First-principles data

- β-Si3N4 (0001) with surface densities of 6.0 nm⁻² for NH2 and 6.0 nm⁻² for NH, surface N atom (bonded to H and Si, and to Mo of the adsorbate; donating an H bond to N; level with the adsorbate-free surface's top heavy atom) beside the adsorbed product of the step N-H* + Mo(NtBu)2(NMe2)2 → N-Mo(NtBu)2(NMe2)* + HNMe2, surface coverage 0.67 nm⁻²: r2SCAN on r2SCAN+rVV10 geometries (remark: the product may have lower forms) initial-state Bader charge of N (no core hole) -1.70 e, Bader atomic charge q(N) in the core-hole final state, hole charge counted -1.45 e
- the gas-phase protolysis Rh(acac)3 + HI → Rh(acac)2I + Hacac, Hacac: acetylacetone (enol), acac: acetylacetonate: ωB97M-V//ωB97X-D3(BJ) (remark: this method missed its lab check on transition metals' reaction enthalpies) molar reaction enthalpy ΔrH at T = 298 K 31.4 kJ/mol, reaction Gibbs energy ΔrG at 100 °C and 1 bar 11.4 kJ/mol, reaction Gibbs energy ΔrG at 200 °C and 1 bar 5.6 kJ/mol, reaction Gibbs energy ΔrG at 300 °C and 1 bar -0.2 kJ/mol, reaction Gibbs energy ΔrG at 400 °C and 1 bar -5.9 kJ/mol
- HI* → H* + I* on O-precovered Mo(110) (10.7 O/nm²), simulation cell of 1.12 nm² in the surface plane: optB88-vdW//rev-vdW-DF2 (remark: the same calculation in rev-vdW-DF2 missed its lab check on clean surfaces' barriers; the layer has a lower arrangement that the search missed; any barrier to entering the layer is left out; the saddle is mainly another motion than the bond's breaking) Ea,app (from the gas-phase reactant) -0.55 eV
- a-InGaZnO4 (low density, 5.53 g/cc), Zn atom (neighbours O at 1.94, 1.99, 2.02 and 2.05 Å; nearest metal Ga at 3.07 Å; 3.26 Å from the defect) at an O vacancy (charge +1; the missing O was bonded to 2 In and 1 Ga; nearest metals In at 2.0 Å, Ga at 2.0 Å, In at 2.7 Å, Ga at 2.9 Å and Zn at 3.3 Å): HSE06 on r2SCAN geometries (remark: a learned potential made the glass; this form is never the stable one in HSE06) s-channel spin population in the atom's projector augmented-wave sphere -0.001 electrons, p-projected spin density integrated over the atomic PAW sphere -0.001 electrons, d-projected spin population within the atomic PAW sphere 0.001 electrons
- trigonal YOF, Cu interstitial (Cu_i), dopant-favourable growth limit, μ_Cu − μ_Cu(elemental) = 0 eV: r2SCAN with HSE06 band edges (remark: a lower state may be missing; not checked against measurements) formation energy at the VBM for charge state +2 -1.83 eV, formation energy at the VBM for charge state +1 -0.21 eV, formation energy at the VBM for charge state 0 5.40 eV, formation energy at the VBM for charge state -1 10.47 eV, defect formation energy E^f for a mid-gap Fermi level 3.11 eV
- the gas-phase dissociative ionization e⁻ + AlH(vinyl) → Al(vinyl)⁺ + H + 2 e⁻: CCSD(T)//ωB97X-D3(BJ) (remark: not checked against measurements) 0 K thermochemical threshold energy 9.84 eV
- non-crystalline In-Ga oxide of metal composition In:Ga = 1:5, nearest metal to an H on metal at interstitial H (charge -1): HSE06 ΔSCF on r2SCAN geometries (remark: not checked against measurements; a learned potential made the glass; without the cell's charged background, about 0.2 eV higher per unit of positive charge; some sites include a lasting rearrangement of the glass; most sites probably have a lower form) average Ga 2p binding energy shift for 8 sites occupied by Ga, with respect to the Ga average in the defect-free film -0.52 eV, lowest shift in Ga 2p core-electron binding energy (ΔCEBE) among 8 gallium sites, measured from the gallium mean in the defect-free film -0.68 eV, Ga 2p BE shift vs. the defect-free film's Ga mean (highest of 8 sites occupied by Ga) -0.30 eV
- clean NiSi(010) (Pnma setting, b the shortest axis), C atom (in C4H10Al; bonded to 2 H, C and Al) of reacted AlEt3 (split into C4H10Al (on Ni) and C2H5 (on Si)), surface coverage 0.89 nm⁻²: PBEsol ΔSCF on r2SCAN+rVV10 geometries (remark: its lab check passed, but had no case like this; the thin slab distorts; the surface is metastable, as it has a lower form; other products may be lower) C 1s core-electron binding energy (CEBE) from EF on a scale anchored to one measured line 283.79 eV